{"compound": "Ta7Ni6", "space_group": "R-3m", "system": "(10-11) slab, spin polarization neglected", "method": "r2SCAN", "γ_surf [J m-2]": 2.84}
{"compound": "Sc4ZnAl3", "space_group": "Im-3m", "system": "(310) slab", "method": "r2SCAN", "γ_surf [J m-2]": 1.65}
{"compound": "SrCaSn", "space_group": "Pnma", "system": "(210) slab", "method": "r2SCAN", "γ_surf [J m-2]": 0.72}
{"compound": "La3ZrPd12", "space_group": "P4/mmm", "system": "(112) slab", "method": "r2SCAN", "γ_surf [J m-2]": 1.47}
{"compound": "Mg5Te4S", "space_group": "I-4", "system": "(312) slab", "method": "r2SCAN+rVV10", "γ_surf [J m-2]": 0.51}
{"compound": "Ti4Os5Al", "space_group": "P4/mmm", "system": "(110) slab", "method": "r2SCAN", "γ_surf [J m-2]": 3.07}
{"compound": "Bi2In2Se5", "space_group": "P-3m1", "system": "(0001) surface", "method": "r2SCAN+rVV10", "γ_surf [J m-2]": 0.14}
{"compound": "B2 ScCo", "system": "(111) slab", "method": "r2SCAN", "γ_surf [J m-2]": 2.08}
{"compound": "DyAuIn", "space_group": "P-62m", "system": "(20-21) slab", "method": "r2SCAN", "γ_surf [J m-2]": 1.20}
{"compound": "Zr6Ru7Al16", "space_group": "Fm-3m", "system": "(211) slab", "method": "r2SCAN", "γ_surf [J m-2]": 2.06}
{"compound": "Zn2InSe4", "space_group": "I-4", "system": "(114) surface", "method": "r2SCAN+rVV10", "γ_surf [J m-2]": 0.32}
{"compound": "K2Er2B2SeO10", "space_group": "P2_1/c", "system": "(001) slab", "method": "r2SCAN", "γ_surf [J m-2]": 0.87}
{"compound": "InAl3P4", "space_group": "P-43m", "system": "(210) slab", "method": "r2SCAN", "remark": "may be polar", "γ_surf [J m-2]": 1.22}
{"compound": "BaTa2O6", "space_group": "Pbam", "system": "(010) slab", "method": "r2SCAN", "γ_surf [J m-2]": 0.89}
{"compound": "MgNiTe2", "space_group": "P-3m1", "system": "(20-21) slab", "method": "r2SCAN", "γ_surf [J m-2]": 0.49}
{"compound": "Cr5Se8", "space_group": "C2/m", "system": "(11-1) slab", "method": "r2SCAN", "γ_surf [J m-2]": 0.45}
{"compound": "Ta3P", "space_group": "P4_2/n", "system": "(210) slab", "method": "r2SCAN", "γ_surf [J m-2]": 2.58}
{"compound": "Lu2HgO4", "space_group": "C2/m", "system": "(201) slab", "method": "r2SCAN", "γ_surf [J m-2]": 0.84}
{"compound": "Ta2NbB2", "space_group": "P4/mbm", "system": "(111) slab", "method": "r2SCAN", "γ_surf [J m-2]": 3.30}
{"compound": "Ti4ON", "space_group": "I41md", "system": "(310) surface", "method": "r2SCAN", "γ_surf [J m-2]": 2.26}
{"compound": "Ba8AuBi5", "space_group": "I-4", "system": "(130) surface", "method": "r2SCAN+rVV10", "γ_surf [J m-2]": 0.65}
{"compound": "In3AsSe2S", "space_group": "Pmn2_1", "system": "(010) slab", "method": "r2SCAN+rVV10", "γ_surf [J m-2]": 0.63}
{"compound": "Ba2CuSn3", "space_group": "Fmmm", "system": "(012) slab", "method": "r2SCAN", "γ_surf [J m-2]": 0.60}
{"compound": "SrCaFeTaO6", "space_group": "P2_1", "system": "(100) slab", "method": "r2SCAN", "γ_surf [J m-2]": 1.21}
{"compound": "MgSn2O3", "space_group": "Cmcm", "system": "(100) surface", "method": "r2SCAN", "γ_surf [J m-2]": 0.09}
{"compound": "La3ZnRhS7", "space_group": "P63", "system": "(21-31) surface", "method": "r2SCAN", "remark": "may be polar", "γ_surf [J m-2]": 0.75}
{"compound": "Rb3NaTe2", "space_group": "Pmn2_1", "system": "(120) slab", "method": "r2SCAN", "γ_surf [J m-2]": 0.23}
{"compound": "Fe2CoAl", "space_group": "F-43m", "system": "(331) surface", "method": "r2SCAN", "γ_surf [J m-2]": 2.38}
{"compound": "Ca2FeSbO6", "space_group": "P21/m", "system": "(121) surface", "method": "r2SCAN", "γ_surf [J m-2]": 1.23}
{"compound": "pyrochlore Cd2Ta2O7", "system": "(211) slab", "method": "r2SCAN", "γ_surf [J m-2]": 1.58}
{"compound": "LuCu4In", "space_group": "P6_3mc", "system": "(10-11) slab", "method": "r2SCAN", "γ_surf [J m-2]": 1.63}
{"compound": "MgZnTeSe", "space_group": "Pca21", "system": "(100) surface", "method": "r2SCAN", "γ_surf [J m-2]": 0.38}